{"compound": "Si(111) surface with all other surface sites capped by H", "system": "reaction SiH3Cl(g) → SiH2Cl* + H* (dissociative adsorption) at two neighbouring top atoms (bare Si and bare Si), 1.15 nm² cell", "method": "transition-state theory on HSE06-D3(BJ)//r²SCAN+rVV10", "remark": "r2SCAN+rVV10 missed its lab check on barriers", "log10 of the rate of crossing the barrier in s⁻¹ (from the gas at 1 Torr, per free site, 400 °C)": 4.6, "log10 of the rate of crossing the barrier in s⁻¹ (from the gas at 1 Torr, per free site, 600 °C)": 4.2, "log10 of the rate of crossing the barrier in s⁻¹ (from the gas at 1 Torr, per free site, 800 °C)": 4.0, "log10 of the rate of crossing the barrier in s⁻¹ (from the gas at 1 Torr, per free site, 1000 °C)": 3.9, "log10 of the rate constant of crossing the barrier in s⁻¹ (from the adsorbed state, 400 °C)": 11.4, "log10 of the rate constant of crossing the barrier in s⁻¹ (from the adsorbed state, 600 °C)": 11.5}
{"compound": "Si(110) surface with all other surface sites capped by H", "system": "reaction AsH3(g) → AsH2* + H* (dissociative adsorption) at two bonded surface atoms (bare Ge and bare Ge), 1.25 nm² cell", "method": "transition-state theory on rev-vdW-DF2//r²SCAN+rVV10", "remark": "r2SCAN+rVV10 missed its lab check on barriers", "log10 of the rate of crossing the barrier in s⁻¹ (from the gas at 1 Torr, per free site, 400 °C)": 1.4, "log10 of the rate of crossing the barrier in s⁻¹ (from the gas at 1 Torr, per free site, 600 °C)": 1.7, "log10 of the rate of crossing the barrier in s⁻¹ (from the gas at 1 Torr, per free site, 800 °C)": 1.9, "log10 of the rate of crossing the barrier in s⁻¹ (from the gas at 1 Torr, per free site, 1000 °C)": 2.1, "log10 of the rate constant of crossing the barrier in s⁻¹ (from the adsorbed state, 400 °C)": 8.3, "log10 of the rate constant of crossing the barrier in s⁻¹ (from the adsorbed state, 600 °C)": 9.3}
{"compound": "dimer-reconstructed Ge(100)-(2×1) surface with each dimer atom capped by one Cl", "system": "etch step (*Ge)2GeCl2 + HCl(g) → (*Ge)GeCl3 + *GeH (HCl breaking the Ge-Ge back bond; once the site has reacted with 1 HCl), 1.28 nm² cell", "method": "transition-state theory on rev-vdW-DF2//r²SCAN+rVV10", "remark": "r2SCAN+rVV10 missed its lab check on barriers; includes the strain of a crowded layer", "log10 of the rate of crossing the barrier in s⁻¹ (from the gas at 1 Torr, per free site, 25 °C)": -15.9, "log10 of the rate of crossing the barrier in s⁻¹ (from the gas at 1 Torr, per free site, 250 °C)": -7.9, "log10 of the rate of crossing the barrier in s⁻¹ (from the gas at 1 Torr, per free site, 600 °C)": -3.5, "log10 of the rate constant of crossing the barrier in s⁻¹ (from the adsorbed state, 25 °C)": -9.7, "log10 of the rate constant of crossing the barrier in s⁻¹ (from the adsorbed state, 250 °C)": -0.8}
{"compound": "unmodified (1̄11) face of monoclinic-phase ZrO₂", "system": "etch step CF4(g) → CF3 (on 1 O) + F (on 1 Zr) (CF4 breaking its C-F bond), 1.33 nm² cell", "method": "transition-state theory on HSE06-D3(BJ)//r²SCAN+rVV10", "remark": "not checked against measurements", "log10 of the rate of crossing the barrier in s⁻¹ (from the gas at 1 Torr, per free site, 25 °C)": -32.8, "log10 of the rate of crossing the barrier in s⁻¹ (from the gas at 1 Torr, per free site, 250 °C)": -17.8, "log10 of the rate of crossing the barrier in s⁻¹ (from the gas at 1 Torr, per free site, 600 °C)": -9.5, "log10 of the rate constant of crossing the barrier in s⁻¹ (from the adsorbed state, 25 °C)": -26.6, "log10 of the rate constant of crossing the barrier in s⁻¹ (from the adsorbed state, 250 °C)": -10.0, "log10 of the rate constant of crossing the barrier in s⁻¹ (from the adsorbed state, 600 °C)": -1.1}
{"compound": "amorphous SiO₂ with an OH coverage of 4.1 nm⁻²", "system": "etch step (*O)3SiF + H2O(g) → (*O)2SiF(OH) + *OH (H2O breaking the Si-O back bond), at a site where one Si atom starts bonded to F at 1.59, O at 1.60, O at 1.63, O at 1.63 Å, 1.45 nm² cell", "method": "transition-state theory on HSE06-D3(BJ)//r²SCAN+rVV10", "remark": "r2SCAN+rVV10 missed its lab check on barriers; one patch of a glass that a learned potential made; one site of one small amorphous model; the reference surface relaxed to a lower form; the surface is metastable, as it has a lower form", "log10 of the rate of crossing the barrier in s⁻¹ (from the gas at 1 Torr, per free site, 250 °C)": -6.3, "log10 of the rate of crossing the barrier in s⁻¹ (from the gas at 1 Torr, per free site, 600 °C)": -3.2, "log10 of the rate constant of crossing the barrier in s⁻¹ (from the adsorbed state, 25 °C)": -12.4, "log10 of the rate constant of crossing the barrier in s⁻¹ (from the adsorbed state, 250 °C)": -2.1, "log10 of the rate constant of crossing the barrier in s⁻¹ (from the adsorbed state, 600 °C)": 3.4}
{"compound": "GaN (0001) face covered with adsorbed hydrogen", "system": "reaction GaCl(g) + H* → GaHCl* (insertion in a surface bond) at a surface Ga atom, H on three top atoms in four, 1.05 nm² cell", "method": "transition-state theory on rev-vdW-DF2//r²SCAN+rVV10", "remark": "not checked against measurements", "log10 of the rate of crossing the barrier in s⁻¹ (from the gas at 1 Torr, per free site, 700 °C)": 0.0, "log10 of the rate of crossing the barrier in s⁻¹ (from the gas at 1 Torr, per free site, 900 °C)": 0.4, "log10 of the rate of crossing the barrier in s⁻¹ (from the gas at 1 Torr, per free site, 1100 °C)": 0.7, "log10 of the rate constant of crossing the barrier in s⁻¹ (from the adsorbed state, 700 °C)": 3.0, "log10 of the rate constant of crossing the barrier in s⁻¹ (from the adsorbed state, 900 °C)": 4.7, "log10 of the rate constant of crossing the barrier in s⁻¹ (from the adsorbed state, 1100 °C)": 6.0}
{"compound": "otherwise H-covered Si0.75Ge0.25(001)-2×1", "system": "reaction SiHCl3(g) → SiHCl2* + Cl* (dissociative adsorption) at the two atoms of one dimer (bare Si and bare Si), 2.41 nm² cell", "method": "transition-state theory on rev-vdW-DF2//r²SCAN+rVV10", "remark": "r2SCAN+rVV10 missed its lab check on barriers; one random arrangement of the alloy", "log10 of the rate of crossing the barrier in s⁻¹ (from the gas at 1 Torr, per free site, 400 °C)": 1.8, "log10 of the rate of crossing the barrier in s⁻¹ (from the gas at 1 Torr, per free site, 600 °C)": 1.7, "log10 of the rate of crossing the barrier in s⁻¹ (from the gas at 1 Torr, per free site, 800 °C)": 1.7, "log10 of the rate of crossing the barrier in s⁻¹ (from the gas at 1 Torr, per free site, 1000 °C)": 1.7, "log10 of the rate constant of crossing the barrier in s⁻¹ (from the adsorbed state, 400 °C)": 10.3, "log10 of the rate constant of crossing the barrier in s⁻¹ (from the adsorbed state, 600 °C)": 10.6}
{"compound": "unmodified α-MoO₃(010) surface", "system": "ligand transfer O* + SF4 → O-SF3* + F*, which hands F to a top Mo atom (originally bonded to 6 O), 1.29 nm² cell", "method": "transition-state theory on rev-vdW-DF2//r²SCAN+rVV10", "remark": "not checked against measurements; a lower path may exist; the slab may be too thin", "log10 of the rate of crossing the barrier in s⁻¹ (from the gas at 1 Torr, per free site, 150 °C)": -5.6, "log10 of the rate of crossing the barrier in s⁻¹ (from the gas at 1 Torr, per free site, 250 °C)": -4.4, "log10 of the rate of crossing the barrier in s⁻¹ (from the gas at 1 Torr, per free site, 350 °C)": -3.6, "log10 of the rate constant of crossing the barrier in s⁻¹ (from the adsorbed state, 150 °C)": 3.4, "log10 of the rate constant of crossing the barrier in s⁻¹ (from the adsorbed state, 250 °C)": 5.0, "log10 of the rate constant of crossing the barrier in s⁻¹ (from the adsorbed state, 350 °C)": 6.0}
{"compound": "hydroxylated β-Ga₂O₃ substrate, (010) face, OH site density 5.8 nm^-2 (terminal) and 5.8 nm^-2 (bridging)", "system": "reaction O-H* + GaMe3 → O-GaMe2* + CH4 (first ligand exchange), 1.37 nm² cell", "method": "transition-state theory on HSE06-D3(BJ)//r²SCAN+rVV10", "remark": "r2SCAN+rVV10 missed its lab check on barriers", "log10 of the rate of crossing the barrier in s⁻¹ (from the gas at 1 Torr, per free site, 100 °C)": 2.9, "log10 of the rate of crossing the barrier in s⁻¹ (from the gas at 1 Torr, per free site, 200 °C)": 2.2, "log10 of the rate of crossing the barrier in s⁻¹ (from the gas at 1 Torr, per free site, 300 °C)": 1.8, "log10 of the rate of crossing the barrier in s⁻¹ (from the gas at 1 Torr, per free site, 400 °C)": 1.5, "log10 of the rate constant of crossing the barrier in s⁻¹ (from the adsorbed state, 100 °C)": 3.0, "log10 of the rate constant of crossing the barrier in s⁻¹ (from the adsorbed state, 200 °C)": 5.2}
{"compound": "uncovered Al(111) surface", "system": "etch step CCl4(g) → CCl3 (near the surface, with no covalent bond to it) + Cl (on 1 Al) (CCl4 breaking its C-Cl bond), 1.10 nm² cell", "method": "transition-state theory on rev-vdW-DF2//r²SCAN+rVV10", "remark": "not checked against measurements; the path was followed in a higher electronic state", "log10 of the rate of crossing the barrier in s⁻¹ (from the gas at 1 Torr, per free site, 600 °C)": 4.3}
{"compound": "bare Ir(111)", "system": "etch step CF4(g) → CF3 (on 1 Ir) + F (on 1 Ir) (CF4 breaking its C-F bond), 1.02 nm² cell", "method": "transition-state theory on r²SCAN+rVV10", "remark": "not checked against measurements", "log10 of the rate of crossing the barrier in s⁻¹ (from the gas at 1 Torr, per free site, 25 °C)": -27.7, "log10 of the rate of crossing the barrier in s⁻¹ (from the gas at 1 Torr, per free site, 250 °C)": -13.9, "log10 of the rate of crossing the barrier in s⁻¹ (from the gas at 1 Torr, per free site, 600 °C)": -6.3, "log10 of the rate constant of crossing the barrier in s⁻¹ (from the adsorbed state, 25 °C)": -21.7, "log10 of the rate constant of crossing the barrier in s⁻¹ (from the adsorbed state, 250 °C)": -6.5, "log10 of the rate constant of crossing the barrier in s⁻¹ (from the adsorbed state, 600 °C)": 1.7}
{"compound": "fluorinated m-HfO₂(1̄11) with 18.3 F/nm²", "system": "ligand transfer F* + Ga(CH3)3 → CH3* + GaF(CH3)2, which hands CH3 to a top Hf atom (originally bonded to 5 F and 3 O), 1.31 nm² cell", "method": "transition-state theory on r²SCAN+rVV10", "remark": "this method missed its lab check on barriers; a lower path may exist; the products lie above the transition state; the starting site has a lower form; the surface is metastable, as it has a lower form", "log10 of the rate of crossing the barrier in s⁻¹ (from the gas at 1 Torr, per free site, 150 °C)": -2.6, "log10 of the rate of crossing the barrier in s⁻¹ (from the gas at 1 Torr, per free site, 250 °C)": -2.3, "log10 of the rate of crossing the barrier in s⁻¹ (from the gas at 1 Torr, per free site, 350 °C)": -2.0, "log10 of the rate constant of crossing the barrier in s⁻¹ (from the adsorbed state, 150 °C)": 3.1, "log10 of the rate constant of crossing the barrier in s⁻¹ (from the adsorbed state, 250 °C)": 4.6, "log10 of the rate constant of crossing the barrier in s⁻¹ (from the adsorbed state, 350 °C)": 5.6}
{"compound": "4H-SiC (0001) surface with all dangling bonds capped by H", "system": "reaction NH3(g) + H* → NH2* + H2(g) (exchange with a surface group; the two bonds swap partners) at a surface Si atom, 0.98 nm² cell", "method": "transition-state theory on rev-vdW-DF2//r²SCAN+rVV10", "remark": "not checked against measurements", "log10 of the rate of crossing the barrier in s⁻¹ (from the gas at 1 Torr, per free site, 1100 °C)": -2.7, "log10 of the rate of crossing the barrier in s⁻¹ (from the gas at 1 Torr, per free site, 1350 °C)": -1.9, "log10 of the rate of crossing the barrier in s⁻¹ (from the gas at 1 Torr, per free site, 1600 °C)": -1.2}
{"compound": "AlF₃/α-AlF₃(011̄2) with one AlF₃ unit added", "system": "ligand transfer F* + BCl3 → Cl* + BFCl2, which hands Cl to the added Al atom (originally bonded to 5 F), 1.92 nm² cell", "method": "transition-state theory on HSE06-D3(BJ)//r²SCAN+rVV10", "remark": "r2SCAN+rVV10 missed its lab check on barriers; a higher saddle may lie on the way; much of the barrier may be the way back from a partly reacted state; the barrier may be largely the molecule's release from another site", "log10 of the rate of crossing the barrier in s⁻¹ (from the gas at 1 Torr, per free site, 150 °C)": -2.1, "log10 of the rate of crossing the barrier in s⁻¹ (from the gas at 1 Torr, per free site, 250 °C)": -1.5, "log10 of the rate of crossing the barrier in s⁻¹ (from the gas at 1 Torr, per free site, 350 °C)": -1.0, "log10 of the rate constant of crossing the barrier in s⁻¹ (from the adsorbed state, 150 °C)": -0.7, "log10 of the rate constant of crossing the barrier in s⁻¹ (from the adsorbed state, 250 °C)": 2.0, "log10 of the rate constant of crossing the barrier in s⁻¹ (from the adsorbed state, 350 °C)": 3.8}
{"compound": "β-Si₃N₄(0001) bearing 6.0 NH₂ groups and 6.0 NH groups per nm²", "system": "reaction N-HfCl3* + N2H4 → N-HfCl2(NHNH2)* + HCl (co-reactant's ligand exchange; following N-H* + HfCl4 → N-HfCl3* + HCl; the grafted Hf is bonded to one N and three NH2 of the surface), 1.50 nm² cell", "method": "transition-state theory on RPBE//r²SCAN+rVV10", "remark": "r2SCAN+rVV10 missed its lab check on barriers; a higher saddle may lie on the way; the products lie above the transition state", "log10 of the rate of crossing the barrier in s⁻¹ (from the gas at 1 Torr, per free site, 100 °C)": -17.0, "log10 of the rate of crossing the barrier in s⁻¹ (from the gas at 1 Torr, per free site, 200 °C)": -13.3, "log10 of the rate of crossing the barrier in s⁻¹ (from the gas at 1 Torr, per free site, 300 °C)": -10.9, "log10 of the rate of crossing the barrier in s⁻¹ (from the gas at 1 Torr, per free site, 400 °C)": -9.2}